Calculated properties

Within HISS, interstitial Cl in amorphous In-Ga oxide (In:Ga = 1:1) (at a site where it rests at charge -1 as a chloride ion, with Cl bonded to Ga at 2.40 Å, Ga at 2.57 Å, In at 2.60 Å, Fermi level at the conduction band minimum, against ½Cl2) (remark: a learned potential made the glass; not checked against measurements; one site in one model) is found to have a formation energy (charge -1) of -1.11 eV.
Within HSE06, interstitial H in amorphous In-Ga-Zn-O with an In:Ga:Zn atomic ratio of 2:1:2 (mean over 6 sites with 2 In + 1 Zn around the hydroxyl's O, Fermi level at the conduction band minimum, against ½H2) (remark: a learned potential made the glass; not checked against measurements) is found to have a formation energy (charge +1) of -1.05 eV.
Within rev-vdW-DF2, adsorbed Mo(HCl)(NH2)Cl2 on β-phase Mo2N(001) with a mixed Mo–N termination (remark: this method missed its lab check; some starts fell apart, so it may be short-lived) is found to have a formation energy (against Mo(s), HCl(g), NH3(g) and H2(g)) of -4.36 eV.
the O-site F dopant in amorphous InGaZnO (In/Ga/Zn = 2/1/3) (at an O site originally bonded to Zn at 1.88 Å, Zn at 1.92 Å, In at 2.04 Å, Fermi level at the conduction band minimum, against ½F2 and ½O2) was studied in HSE06 (relaxed in HSE06) (remark: a learned potential made the glass; not checked against measurements; one site in one model), where its formation energy (charge +1) equals -1.03 eV.
Within optB88-vdW//rev-vdW-DF2, BH on F-precovered Ir(211) (14.6 F/nm²) (1.09 nm² cell) (remark: the same calculation in rev-vdW-DF2 missed its lab check on clean surfaces; the layer rearranges into a higher form than its reference, and a lower one may exist; the layer has a lower arrangement that the search missed) is found to have a formation energy (against BH3(g) and H2(g)) of -1.24 eV and a change in adsorption energy from the clean surface (positive if weaker) of 1.09 eV.
Within optB88-vdW//rev-vdW-DF2, the C(CHC)CHCHCHCH ring adsorbed on Ni(111) (remark: the same calculation in rev-vdW-DF2 missed its lab check) is found to have a formation energy (against CH4(g) and H2(g)) of 6.97 eV.
the Al(N(CH3)2)Br adsorbate on the Al3Ti(110) slab with a terminating Al layer was studied in optB88-vdW//rev-vdW-DF2 (remark: the same calculation in rev-vdW-DF2 missed its lab check), where its formation energy (against Al(s), HBr(g), CH4(g), NH3(g) and H2(g)) equals -1.63 eV.
TaCp(CO) adsorbed on N-terminated ε-TaN(10-11) was studied in rev-vdW-DF2 (remark: this method missed its lab check), where its formation energy (against Ta(s), CH4(g), H2O(g) and H2(g)) equals 3.64 eV.
the fluorine-on-oxygen substitutional defect in InGaZnO4 (amorphous, low density, 5.53 g/cm³) (at an O site originally bonded to Zn at 1.98 Å, In at 2.15 Å, In at 2.40 Å, In at 2.40 Å, Fermi level at the conduction band minimum, against ½F2 and ½O2) was studied in DD-PBE0 (remark: a learned potential made the glass; not checked against measurements; one site in one model), where its formation energy (charge +1) equals -1.19 eV and its formation energy (charge -1) equals -0.70 eV.
the O-site F dopant in amorphous InGaZnO (In/Ga/Zn = 2/1/1) (at an O site originally bonded to In at 2.10 Å, In at 2.17 Å, In at 2.19 Å, In at 2.38 Å, Fermi level at the conduction band minimum, against ½F2 and ½O2) was studied in r2SCAN (remark: a learned potential made the glass; not checked against measurements; one site in one model; in a larger cell the conduction band may take its electrons; the ion has left its site, so it's more like an interstitial near a neutral vacancy), where its formation energy (charge -1) equals 0.81 eV.
Within r²SCAN+rVV10//rev-vdW-DF2, CH2CH/W(110) (remark: the same calculation in rev-vdW-DF2 missed its lab check) is found to have a formation energy (against CH4(g) and H2(g)) of 0.53 eV.
Within HISS, interstitial F in amorphous In-Ga-Zn-O with an In:Ga:Zn atomic ratio of 2:2:1 (at a site where it rests at charge -1 as a fluoride ion, with F bonded to In at 2.20 Å, In at 2.28 Å, Zn at 2.29 Å, Fermi level at the conduction band minimum, against ½F2) (remark: a learned potential made the glass; not checked against measurements; one site in one model) is found to have a formation energy (charge -1) of -3.53 eV.
Within HSE06, nitrogen incorporated in place of oxygen in an amorphous Ga-Zn-O network (Ga-to-Zn ratio of 2 to 1) (at an O site originally bonded to Ga at 1.85 Å, Ga at 1.92 Å, Zn at 2.20 Å, Zn at 2.24 Å, Fermi level at the conduction band minimum, against ½N2 and ½O2) (remark: a learned potential made the glass; not checked against measurements, and a related check on crystals missed; one site in one model; may include the glass's own relaxation) is found to have a formation energy (charge +1) of 6.39 eV and a formation energy (charge -1) of 3.44 eV.
CH3CHCHC adsorbed on Si-terminated Mo3Si(110) was studied in RPBE//rev-vdW-DF2 (remark: the same calculation in rev-vdW-DF2 missed its lab check), where its formation energy (against CH4(g) and H2(g)) equals 4.75 eV.
Within HSE06 (relaxed in HSE06), F on O's site in amorphous In-Zn oxide (In:Zn = 1:1) (at an O site originally bonded to Zn at 1.92 Å, Zn at 1.96 Å, Zn at 2.04 Å, In at 2.21 Å, Fermi level at the conduction band minimum, against ½F2 and ½O2) (remark: a learned potential made the glass; not checked against measurements; one site in one model; includes a lasting rearrangement of the glass) is found to have a formation energy (charge +1) of -1.77 eV.
Within RPBE//rev-vdW-DF2, CHC(ads) on CH3C-precovered Rh(111) with a CH3C areal density of 4.0 × 10^14 cm⁻² (1.01 nm² cell) (remark: the same calculation in rev-vdW-DF2 missed its lab check on clean surfaces) is found to have a formation energy (against CH4(g) and H2(g)) of 3.46 eV and a change in adsorption energy from the clean surface (positive if weaker) of 0.25 eV.
SiH3SiH2/Ru(10-11) was studied in optB88-vdW//rev-vdW-DF2 (remark: the same calculation in rev-vdW-DF2 missed its lab check; some starts fell apart, so it may be short-lived), where its formation energy (against SiH4(g) and H2(g)) equals -2.54 eV.
BHOH/Mo(111) was studied in rev-vdW-DF2 (remark: this method missed its lab check), where its formation energy (against BH3(g), H2O(g) and H2(g)) equals -2.99 eV.
Within r²SCAN+rVV10//rev-vdW-DF2, CHC adsorbed on Al/Co-terminated CoAl(110) (remark: the same calculation in rev-vdW-DF2 missed its lab check; the slab's lower magnetic state isn't used) is found to have a formation energy (against CH4(g) and H2(g)) of 2.58 eV.
Within RPBE//rev-vdW-DF2, surface-bound COOH on aluminum-terminated θ-CuAl2(001) (remark: the same calculation in rev-vdW-DF2 missed its lab check) is found to have a formation energy (against H2O(g), CH4(g) and H2(g)) of 1.77 eV.
Within optB88-vdW//rev-vdW-DF2, Mo(CH3NCH2)(N(CH3)2)3 adsorbed on Si-terminated tetragonal MoSi2(112) (remark: the same calculation in rev-vdW-DF2 missed its lab check) is found to have a formation energy (against Mo(s), CH4(g), NH3(g) and H2(g)) of 5.80 eV.
Cl on O's site in amorphous In2O3 (at an O site originally bonded to In at 2.05 Å, In at 2.11 Å, In at 2.20 Å, In at 2.23 Å, Fermi level at the conduction band minimum, against ½Cl2 and ½O2) was studied in r2SCAN (remark: a learned potential made the glass; not checked against measurements; one site in one model), where its formation energy (charge +1) equals 1.90 eV.
Within HSE06, interstitial H near the interface of Al2O3 on GaN(0001) (2.0 Å into the amorphous Al2O3 from interface 2, the N face, (000-1), of GaN against Al2O3, bonded to 1 O at charge +1, bonded to 2 Al at charge -1, Fermi level at the VBM of GaN, against H2 molecules) (remark: one site in one model; its depth differs with its charge; not checked against measurements) is found to have a formation energy (charge -1) of 3.58 eV.
molecular N2 at an interstitial site in a-In-Ga-O (In:Ga atomic ratio 2:1) (mean over sites beside voids, Fermi level at the conduction band minimum, against N2 gas) was studied in HSE06 (relaxed in HSE06) (remark: a learned potential made the glass; not checked against measurements; without dispersion), where its formation energy (charge 0) equals 1.87 eV.